DFT results

Task: estimate the r²SCAN result for an O atom (bonded to 2 In and 1 Ga; 3.87 Å from the defect) at an O vacancy (charge +2; the missing O was bonded to 3 In; nearest metals In at 2.1 Å, In at 2.2 Å, In at 2.2 Å, Zn at 3.0 Å and In at 3.2 Å) in InGaZnO$_4$ (amorphous) (remark: not checked against measurements; a learned potential made the glass; without the cell's charged background, about 0.2 eV higher per unit of positive charge; with the core hole its sign may differ).
Answer: ΔE$_B$(O 1s, initial state) with respect to the pristine-film O average -0.21 eV and initial-state O 1s core-level binding energy shift relative to the same atom in the defect-free structure -0.41 eV